Computed values

trigonal FrSb(PO4)2 [No. 147] was studied in r2SCAN shifted to the HSE06 gap, where its refractive index at 589 nm (across c) equals 1.63 and its refractive index at 589 nm (along c) equals 1.68.
MgSnAsP [Cc] was studied in r2SCAN+rVV10 shifted to the HSE06 gap, where its refractive index at 589 nm (at 11° from a) equals 3.49, its refractive index at 589 nm (along b) equals 3.50 and its refractive index at 589 nm (at 25° from c) equals 3.56.
Within r2SCAN shifted to the HSE06 gap, trigonal RbOsTeO6 [No. 149] is found to have a refractive index at 589 nm (across c) of 2.56 and a refractive index at 589 nm (along c) of 1.85.
Within r2SCAN+rVV10 shifted to the HSE06 gap, monoclinic K2Pb3Br8 [No. 12] is found to have a refractive index at 589 nm (at 4° from a) of 2.00, a refractive index at 589 nm (nearly perpendicular to the ab plane) of 2.01 and a refractive index at 589 nm (along b) of 2.02.
Within r2SCAN+rVV10 shifted to the HSE06 gap, monoclinic K2Pb2US6 [No. 12] is found to have a refractive index at 589 nm (perpendicular to the ab plane) of 2.35, a refractive index at 589 nm (along a) of 2.89 and a refractive index at 589 nm (along b) of 2.90.
monoclinic NaCrPuO6 [No. 14] was studied in r2SCAN shifted to the HSE06 gap, where its refractive index at 589 nm (at 38° from c) equals 1.91, its refractive index at 589 nm (along b) equals 2.10 and its refractive index at 589 nm (at 45° from a) equals 2.20.
Within r2SCAN+rVV10 shifted to the HSE06 gap, CsPrSiTe4 [P21/m] is found to have a refractive index at 589 nm (at 34° from c) of 2.73, a refractive index at 589 nm (at 14° from a) of 3.05 and a refractive index at 589 nm (along b) of 3.09.
Within r2SCAN+rVV10 shifted to the HSE06 gap, orthorhombic Ba2AgUS5 [No. 36] is found to have a refractive index at 589 nm (along a) of 2.83, a refractive index at 589 nm (along b) of 2.94 and a refractive index at 589 nm (along c) of 2.56.
Within r2SCAN shifted to the HSE06 gap, monoclinic RbZn2P3O10 [No. 15] is found to have a refractive index at 589 nm (at 18° from a) of 1.53, a refractive index at 589 nm (along b) of 1.54 and a refractive index at 589 nm (at 44° from c) of 1.55.
Within r2SCAN+rVV10 shifted to the HSE06 gap, orthorhombic Sr3PbH2 [No. 63] is found to have a refractive index at 589 nm (along a) of 2.01, a refractive index at 589 nm (along b) of 2.91 and a refractive index at 589 nm (along c) of 2.95.
Within r2SCAN+rVV10 shifted to the HSE06 gap, HgIn5Br6 [C2/m] is found to have a refractive index at 589 nm (at 49° from a) of 2.24, a refractive index at 589 nm (at 36° from c) of 2.73 and a refractive index at 589 nm (along b) of 3.27.
rhombohedral NaAgPb2Cl6 [No. 146] was studied in r2SCAN shifted to the HSE06 gap+SOC, where its refractive index at 589 nm (across c) equals 2.04 and its refractive index at 589 nm (along c) equals 1.99.
Within r2SCAN shifted to the HSE06 gap, tetragonal BaAuF4 [No. 140] is found to have a refractive index at 589 nm (across c) of 1.63 and a refractive index at 589 nm (along c) of 1.69.
orthorhombic K2SbCl3F2 [No. 19] was studied in r2SCAN shifted to the HSE06 gap, where its refractive index at 589 nm (along a) equals 1.68, its refractive index at 589 nm (along b) equals 1.79 and its refractive index at 589 nm (along c) equals 1.79.
Within r2SCAN shifted to the HSE06 gap, orthorhombic BaTa2O6 [No. 55] is found to have a refractive index at 589 nm (along a) of 2.08, a refractive index at 589 nm (along b) of 2.07 and a refractive index at 589 nm (along c) of 2.19.
Rb3Tl3ZnF8 [R-3m] was studied in r2SCAN shifted to the HSE06 gap, where its refractive index at 589 nm (across c) equals 1.69 and its refractive index at 589 nm (along c) equals 1.68.
monoclinic Rb2Sr2WO6 [No. 12] was studied in r2SCAN shifted to the HSE06 gap, where its refractive index at 589 nm (nearly perpendicular to the ab plane) equals 1.83, its refractive index at 589 nm (at 7° from a) equals 1.87 and its refractive index at 589 nm (along b) equals 1.89.
Within r2SCAN shifted to the HSE06 gap, rhombohedral BiRhO3 [No. 161] is found to have a refractive index at 589 nm (across c) of 3.55 and a refractive index at 589 nm (along c) of 3.31.
orthorhombic SrCaMgAsP [No. 36] was studied in r2SCAN+rVV10 shifted to the HSE06 gap, where its refractive index at 589 nm (along a) equals 3.12, its refractive index at 589 nm (along b) equals 3.13 and its refractive index at 589 nm (along c) equals 3.06.
monoclinic CsCoAsCl6 [No. 5] was studied in r2SCAN+U+rVV10 shifted to the HSE06 gap, where its refractive index at 589 nm (along c) equals 1.90, its refractive index at 589 nm (along a) equals 1.94 and its refractive index at 589 nm (along b) equals 1.95.
Al2TeO6 [Pnnm] was studied in r2SCAN shifted to the HSE06 gap, where its refractive index at 589 nm (along a) equals 1.77, its refractive index at 589 nm (along b) equals 1.88 and its refractive index at 589 nm (along c) equals 1.83.
orthorhombic EuCm3V4O16 [No. 21] was studied in r2SCAN shifted to the HSE06 gap, where its refractive index at 589 nm (along a) equals 2.14, its refractive index at 589 nm (along b) equals 1.99 and its refractive index at 589 nm (along c) equals 2.00.
monoclinic CaUMo4O16 [No. 13] was studied in r2SCAN shifted to the HSE06 gap, where its refractive index at 589 nm (along b) equals 2.14, its refractive index at 589 nm (nearly perpendicular to the bc plane) equals 2.16 and its refractive index at 589 nm (at 10° from c) equals 2.17.
Within r2SCAN+rVV10 shifted to the HSE06 gap, LiBa2GaSe4 [P21/m] is found to have a refractive index at 589 nm (along b) of 2.42, a refractive index at 589 nm (nearly perpendicular to the bc plane) of 2.44 and a refractive index at 589 nm (at 3° from c) of 2.46.